Computed values

α-quartz SiO2, copper interstitial adjacent to carbon replacing silicon, charge 0, spin 1/2, about C2 symmetry, nucleus: O with 1 C at 1.28 Å and 1 Si at 1.67 Å, 2.82 Å from the atom with the most spin, mean of 2 alike by DD-PBE0 on HSE06 geometries -> ¹⁷O isotropic hyperfine coupling constant -10.7 MHz, electron–nuclear dipolar coupling constant T for ¹⁷O (A∥ = A_iso + 2T) -4.03 MHz, net unpaired spin inside the atomic Voronoi polyhedron 0.011 electrons
monoclinic HfO2, lanthanum replacing hafnium, charge 0, spin 1/2, about C1 symmetry, nucleus: O with 3 Hf at 2.05 to 2.14 Å, 4.93 Å from the atom with the most spin by DD-PBE0 on HSE06 geometries -> ¹⁷O isotropic hyperfine coupling constant -2.10 MHz, electron–nuclear dipolar coupling constant T for ¹⁷O (A∥ = A_iso + 2T) -2.69 MHz, eQV_zz/h at the ¹⁷O nucleus 0.76 MHz, net unpaired spin inside the atomic Voronoi polyhedron 0.015 electrons